DFT results

orthorhombic Si2As2O in Cmc21 was studied in GGA-PBE, where its electron band mass equals 0.43 m_0.